DFT results

1. ordered In0.5Ga0.5Te0.5S0.5 (R3m), Cm ordering, 100% unlike pairs: rev-vdW-DF2 computed band gap 0.36 eV
2. zinc hexafluorotitanate (P-31c): DD-RSH-CAM computed band gap 10.38 eV
3. C10H4F2O2Se (Pnma): r2SCANh computed band gap 4.09 eV
4. Sc3Te2Se2 (C2/m): DFT-HSE06 computed band gap 0.00 eV
5. Pb3Ge5Se2Te6 (Cm), ε_[100] = -0.5%, uniaxial: DFT (LDA) computed band gap 0.45 eV
6. Ga5Al3Sb5As3 (Pm): DFT-PBEsol computed band gap 0.00 eV
7. O1-nickel dioxide (P-3m1): DD-r2SCANH computed band gap 2.39 eV
8. Zr4MgN5 (Immm), +1.5% equibiaxial strain in (001): DFT-HSE06 computed band gap 0.00 eV